r²SCAN+rVV10 gives Nb3Te4 [P63/m] a mass density of 7.20 g/cm³, an E_hull (compound itself excluded from the hull) of -33 meV atom⁻¹, an atomization energy per atom of 4.89 eV/atom and a density of states at the Fermi level of 0.48 per eV per atom.
DFT-HSE06 gives monoclinic BaB2C8 [C2/c] a magnetization M of 0.0 μB/atom.
DFT-r2SCAN predicts that the cubic ScMn4Co8Ga3 (110) surface [Pm-3m] has a surface formation energy of 1.9 J m⁻².
DFT-r2SCAN gives the tetragonal Ni11BeGe4 (112) surface [I4_1/amd] (nonmagnetic calculation) a surface formation energy of 1.6 J m⁻².